According to vdW-DF3-opt1, ScCuSSe in C2/m (remark: doubtful: it includes the strain energy of another functional's geometry) has an energy of formation of -1.29 eV/atom. According to HSE06, PtSiS in Pca21 (remark: doubtful: it includes the strain energy of another functional's geometry) has an energy of formation of -0.86 eV/atom. At the PBEsol level, Rh4Ru in I4/m shows an energy of formation of 0.01 eV/atom. According to PBEsol, TiNb2Ru3 in P4/mmm has an energy of formation of -0.37 eV/atom. At the RPA@r²SCAN level, TaMo3W2Al2 in I4mm shows an energy of formation of 0.02 eV/atom. At the SevenNet-0 (machine-learned potential) level, NbTaY2O8 in C2 shows an energy of formation of -3.21 eV/atom. At the vdW-DF-C09 level, GaCuAu4 in Cmmm (remark: doubtful: it includes the strain energy of another functional's geometry) shows an energy of formation of -0.09 eV/atom. At the r²SCAN+rVV10 level, Y4PdCu2Zn in R-3m (remark: doubtful: it includes the strain energy of another functional's geometry) shows an energy of formation of -0.44 eV/atom. According to PET-OMat-S (machine-learned potential), a two-dimensional structure of Nb2TiSnS8 in Cm (1-layer) (remark: doubtful: it includes the strain energy of another functional's geometry) has an energy of formation of -0.89 eV/atom. At the GAM level, ZrV4Ru5 in P4/mmm (remark: doubtful: it includes the strain energy of another functional's geometry) shows an energy of formation of -0.26 eV/atom. According to r2SCAN, Sn3ZnPb4Se4Te4 in C2/m has an energy of formation of -0.40 eV/atom. According to BEEF-vdW, antifluorite Mg2C has an energy of formation of 0.21 eV/atom. According to PET-OMat-S+D3(BJ) (machine-learned potential), AgScBaSe3 in P21/m has an energy of formation of -1.47 eV/atom. According to MACE-MPA-0 (machine-learned potential), Nb2ZrBaO8 in P-3m1 has an energy of formation of -3.00 eV/atom. According to r2SCAN, Zn3SSe2 in Cc has an energy of formation of -0.89 eV/atom. At the LDA level, Sc2MgBr6 in C2/m (remark: doubtful: it includes the strain energy of another functional's geometry) shows an energy of formation of -1.86 eV/atom.